Calculated properties

Calculations on the (10-10) surface of ScCuIn in P-62m (19.0 Å film) with DFT (LDA) (remark: doubtful: it includes the strain energy of another functional's geometry) yield a surface formation energy of 1.85 J m⁻².

Calculations on the (100) surface of Ba2SrS3 in Immm (11.0 Å film) with DFT-HSE06 yield a surface formation energy of 0.76 J m⁻².

With DFT (LDA), we obtain for the (100) surface of AgZnPO4 in I-4 (7.7 Å film) (remark: doubtful: it includes the strain energy of another functional's geometry) a surface formation energy of 0.68 J m⁻².

Calculations on rhombohedral BeCd4SSe4(11-20) in R3m (slab thickness = 8.2 Å) with r²SCAN+D3(BJ) (remark: doubtful: it includes the strain energy of another functional's geometry) yield a surface formation energy of 0.40 J m⁻².

With SG4, we obtain for the (100) surface of Ag4ZnIn2 in C2/m (11.9 Å film) a surface formation energy of 0.85 J m⁻².

Calculations on the (001) face of orthorhombic Au6Cu5 intermetallic in Immm (slab thickness = 5.9 Å) with DFT-PBEsol yield a surface formation energy of 1.37 J m⁻².

With DFT-r2SCAN, we obtain for the (010) surface of ZrCoGe in Pnma (9.7 Å film) a surface formation energy of 2.28 J m⁻².

With r²SCAN+D4, we obtain for the (010) surface of BaSr4O5 in C2/m (5.5 Å film) a surface formation energy of 1.42 J m⁻².

With DFT (LDA), we obtain for the (100) face of monoclinic TiNb4 intermetallic in C2/m (slab thickness = 13.4 Å) (remark: doubtful: it includes the strain energy of another functional's geometry) a surface formation energy of 2.67 J m⁻².

Calculations on the (010) surface of Cu3BiS4 in Pmn21 (13.0 Å film) with DFT-PBEsol yield a surface formation energy of 0.34 J m⁻².

Calculations on the (100) face of tetragonal MoCr4 intermetallic in I4/m (slab thickness = 12.9 Å) with DFT-PBEsol yield a surface formation energy of 3.50 J m⁻².

Calculations on the (100) face of tetragonal hafnium nickel germanide (Hf4NiGe) in I422 (slab thickness = 9.7 Å) with DFT-r2SCAN yield a surface formation energy of 2.28 J m⁻².

Calculations on the (100) face of tetragonal TiIrAl2 intermetallic in I-4m2 (slab thickness = 7.8 Å) with r²SCAN+SOC (remark: doubtful: it includes the strain energy of another functional's geometry) yield a surface formation energy of 1.92 J m⁻².

With DFT-r2SCAN, we obtain for the (110) face of tetragonal V3Al intermetallic in P4/mmm (slab thickness = 8.6 Å) a surface formation energy of 2.50 J m⁻².

Calculations on the (10-10) surface of MgSc2SnO6 in P-3m1 (8.7 Å film) with HSEsol (remark: doubtful: it includes the strain energy of another functional's geometry) yield a surface formation energy of 0.91 J m⁻².

With HSEsol+SOC, we obtain for the (110) face of monoclinic barium copper phosphide (BaCu4P2) in C2/m (slab thickness = 3.8 Å) (remark: doubtful: it includes the strain energy of another functional's geometry) a surface formation energy of 0.90 J m⁻².